Computed values

At the AM05 level, La4SbBi3 (Pm-3m) (remark: doubtful) shows a shear modulus (Hill average) of 18.54 GPa, a Young's modulus (Hill average) of 49.72 GPa, an elastic constant C11 of 116.3 GPa, an elastic constant C12 of 19.95 GPa, an elastic constant C44 of 8.52 GPa and a Poisson's ratio (Hill average) of 0.341.